First-principles data

r2SCAN+rVV10 predicts that RbBBr4 (Pmn21) has a ΔHf of -1.06 eV per atom.